Simulation summary

[harmonic transition-state theory on r2SCAN+rVV10//rev-vdW-DF2] decomposition of surface-bound CHC(O)O to surface-bound CC(O)O and hydrogen adatom on Ru(10-15) (remark: the same calculation in rev-vdW-DF2 missed its lab check on barriers): log10 of the forward rate constant in s⁻¹ (200 °C) = 11.0, log10 of the forward rate constant in s⁻¹ (300 °C) = 11.4, log10 of the forward rate constant in s⁻¹ (400 °C) = 11.7, log10 of the backward rate constant in s⁻¹ (300 °C, per site at unit coverages) = 4.7
[harmonic transition-state theory on optB88-vdW//rev-vdW-DF2] Ta(CH3O)2* dissociation into Ta(CH3O)* + CH3O* on the nitrogen-terminated (10-11) surface of ε-TaN (remark: the same calculation in rev-vdW-DF2 missed its lab check on barriers): log10 of the forward rate constant in s⁻¹ (200 °C) = 4.3, log10 of the forward rate constant in s⁻¹ (300 °C) = 5.9, log10 of the forward rate constant in s⁻¹ (400 °C) = 7.0, log10 of the backward rate constant in s⁻¹ (300 °C, per site at unit coverages) = 5.4
[harmonic transition-state theory on RPBE//rev-vdW-DF2] decomposition of surface-bound Mo(C2H5)F3 to surface-bound Mo(C2H5)F2 and fluorine adatom on Mo(110) (remark: the saddle has no imaginary mode on a rigid slab): log10 of the forward rate constant in s⁻¹ (200 °C) = 9.7, log10 of the forward rate constant in s⁻¹ (300 °C) = 10.4, log10 of the forward rate constant in s⁻¹ (400 °C) = 10.8, log10 of the backward rate constant in s⁻¹ (300 °C, per site at unit coverages) = 8.3
[harmonic transition-state theory on RPBE//rev-vdW-DF2] formation of Al(CH3CH(CH2)CH3)Cl* and CH3CH(CH2)CH3* from Al(CH3CH(CH2)CH3)2Cl* on the RuAl(100) slab terminated by Al atoms: log10 of the forward rate constant in s⁻¹ (200 °C) = 6.7, log10 of the forward rate constant in s⁻¹ (300 °C) = 7.9, log10 of the forward rate constant in s⁻¹ (400 °C) = 8.6, log10 of the backward rate constant in s⁻¹ (300 °C, per site at unit coverages) = 6.9, log10 of the reaction probability per collision from the gas (300 °C) = -7.5
[harmonic transition-state theory on r2SCAN+rVV10//rev-vdW-DF2] splitting of surface-bound C2H2 into 2 surface-bound CH fragments on rhodium(111) with a pre-existing iodine coverage of 4.0 atoms per nm², 1.01 nm² cell (remark: the same calculation in rev-vdW-DF2 missed its lab check on clean surfaces' barriers; only an estimate, as no saddle converged; the slab's lower magnetic state isn't used): log10 of the forward rate constant in s⁻¹ (200 °C) = 8.3, log10 of the forward rate constant in s⁻¹ (300 °C) = 9.1, log10 of the forward rate constant in s⁻¹ (400 °C) = 9.6, log10 of the backward rate constant in s⁻¹ (300 °C, per site at unit coverages) = 3.8
[harmonic transition-state theory on rev-vdW-DF2] the reaction MoF5* + H* → MoF4* + HF* on Si-terminated tetragonal MoSi2(112) (remark: this method missed its lab check on barriers; only an estimate, as no saddle converged; further bonds break past the saddle): log10 of the forward rate constant in s⁻¹ (200 °C, per site at unit coverages) = -2.3, log10 of the forward rate constant in s⁻¹ (300 °C, per site at unit coverages) = 0.6, log10 of the forward rate constant in s⁻¹ (400 °C, per site at unit coverages) = 2.6, log10 of the backward rate constant in s⁻¹ (300 °C, per site at unit coverages) = 7.8
[harmonic transition-state theory on optB88-vdW//rev-vdW-DF2] dissociation step MoO2(NH3)Br2(ad) → MoO2Br2(ad) + NH3(ad) on β-Mo2N(001) with mixed Mo/N termination (remark: the same calculation in rev-vdW-DF2 missed its lab check on barriers): log10 of the forward rate constant in s⁻¹ (200 °C) = 5.2, log10 of the forward rate constant in s⁻¹ (300 °C) = 6.7, log10 of the forward rate constant in s⁻¹ (400 °C) = 7.8
[harmonic transition-state theory on RPBE//rev-vdW-DF2] dissociation of adsorbed BHOC(CH3)(CHC(CH3)(O)) into adsorbed BOC(CH3)(CHC(CH3)(O)) and an adsorbed H atom on the (111) surface of Ir (remark: no saddle, as the path falls straight to the products): log10 of the forward rate constant in s⁻¹ (200 °C) = 9.4, log10 of the forward rate constant in s⁻¹ (300 °C) = 9.9, log10 of the forward rate constant in s⁻¹ (400 °C) = 10.2, log10 of the backward rate constant in s⁻¹ (300 °C, per site at unit coverages) = 3.3
[harmonic transition-state theory on RPBE//rev-vdW-DF2] CH3NH(ads) → CH3(ads) + NH(ads) on ZrSi2(021) (Si termination, axis order c < a < b): log10 of the forward rate constant in s⁻¹ (200 °C) = -10.9, log10 of the forward rate constant in s⁻¹ (300 °C) = -6.6, log10 of the forward rate constant in s⁻¹ (400 °C) = -3.6, log10 of the backward rate constant in s⁻¹ (300 °C, per site at unit coverages) = -13.1
[harmonic transition-state theory on rev-vdW-DF2] bond scission in CCHCHCHC* to give CHCHCHC* and a carbon adatom on the Al-terminated (110) facet of γ-TiAl (remark: this method missed its lab check on barriers): log10 of the forward rate constant in s⁻¹ (200 °C) = -4.8, log10 of the forward rate constant in s⁻¹ (300 °C) = -1.8, log10 of the forward rate constant in s⁻¹ (400 °C) = 0.3, log10 of the backward rate constant in s⁻¹ (300 °C, per site at unit coverages) = -0.3
[harmonic transition-state theory on r2SCAN+rVV10//rev-vdW-DF2] SiH2Cl(a) → SiH2(a) + Cl(a) on the Si-terminated (111) face of TiSi2, Strukturbericht C54 (remark: the same calculation in rev-vdW-DF2 missed its lab check on barriers): log10 of the forward rate constant in s⁻¹ (200 °C) = 10.7, log10 of the forward rate constant in s⁻¹ (300 °C) = 11.0, log10 of the forward rate constant in s⁻¹ (400 °C) = 11.2, log10 of the backward rate constant in s⁻¹ (300 °C, per site at unit coverages) = 10.6
[harmonic transition-state theory on r2SCAN+rVV10//rev-vdW-DF2] bond-breaking step that turns adsorbed PF2 into adsorbed PF plus fluorine adatom on Ni/Si-terminated NiSi(111) (remark: the same calculation in rev-vdW-DF2 missed its lab check on barriers; the surface itself rearranges): log10 of the forward rate constant in s⁻¹ (200 °C) = 8.4, log10 of the forward rate constant in s⁻¹ (300 °C) = 9.1, log10 of the forward rate constant in s⁻¹ (400 °C) = 9.6, log10 of the backward rate constant in s⁻¹ (300 °C, per site at unit coverages) = -4.8
[harmonic transition-state theory on r2SCAN+rVV10//rev-vdW-DF2] the reaction CHNH* → CH* + NH* on Al/Ni-terminated NiAl(110) (remark: the same calculation in rev-vdW-DF2 missed its lab check on barriers): log10 of the forward rate constant in s⁻¹ (200 °C) = 3.8, log10 of the forward rate constant in s⁻¹ (300 °C) = 5.4, log10 of the forward rate constant in s⁻¹ (400 °C) = 6.6, log10 of the backward rate constant in s⁻¹ (300 °C, per site at unit coverages) = 1.6
[harmonic transition-state theory on RPBE//rev-vdW-DF2] surface decomposition of CH3CH2CH2CH* to CH3CH2CH2C* + H* on the Si termination of CoSi2(111): log10 of the forward rate constant in s⁻¹ (200 °C) = 0.0, log10 of the forward rate constant in s⁻¹ (300 °C) = 2.3, log10 of the forward rate constant in s⁻¹ (400 °C) = 4.0, log10 of the backward rate constant in s⁻¹ (300 °C, per site at unit coverages) = 6.9
[harmonic transition-state theory on optB88-vdW//rev-vdW-DF2] reaction Ti(Cp)* → Ti* + (Cp)* on N/Ti-terminated TiN(100) (remark: the same calculation in rev-vdW-DF2 missed its lab check on barriers; the saddle has no imaginary mode on a rigid slab): log10 of the forward rate constant in s⁻¹ (200 °C) = -4.6, log10 of the forward rate constant in s⁻¹ (300 °C) = -1.6, log10 of the forward rate constant in s⁻¹ (400 °C) = 0.5, log10 of the backward rate constant in s⁻¹ (300 °C, per site at unit coverages) = 12.5
[harmonic transition-state theory on RPBE//rev-vdW-DF2] decomposition of surface-bound WO2Br2 to surface-bound WOBr2 and oxygen adatom on W(110) (remark: a bond is so stretched that an adsorbate may be little more than its pieces; the barrier may be far too high, as the path may not begin at the reactant's lowest pose; no saddle, as the path falls straight to the products; further bonds break past the saddle): log10 of the forward rate constant in s⁻¹ (200 °C) = 5.8, log10 of the forward rate constant in s⁻¹ (300 °C) = 7.0, log10 of the forward rate constant in s⁻¹ (400 °C) = 7.8
[harmonic transition-state theory on r2SCAN+rVV10//rev-vdW-DF2] bond-breaking step that turns adsorbed CHNC(CH3)NCH into adsorbed CHNC(CH3)NC plus hydrogen adatom on Al/Co-terminated CoAl(110) (remark: the same calculation in rev-vdW-DF2 missed its lab check on barriers; the slab's lower magnetic state isn't used): log10 of the forward rate constant in s⁻¹ (200 °C) = 10.1, log10 of the forward rate constant in s⁻¹ (300 °C) = 10.6, log10 of the forward rate constant in s⁻¹ (400 °C) = 11.0, log10 of the backward rate constant in s⁻¹ (300 °C, per site at unit coverages) = 4.7